First-principles data

With DFT (PBEsol), we obtain for GaIr3Y2 in R-3m, No. 166 a formation energy of -0.83 eV/atom. With PET-OMat-S (machine-learned potential), we obtain for Sr4Hg3Ga in Pmm2 a volume of 33.8 Å³/atom. With WC, we obtain for Ga2CuAuLa in P4/nmm, No. 129 (remark: doubtful: it includes the strain energy of another functional's geometry) a formation energy of -0.59 eV/atom. Calculations on ZrHfMg in P2/m, No. 10 (superlattice, 1/1 stacking) with PET-MAD-S 1.6 (machine-learned potential) yield a volume of 23.1 Å³/atom.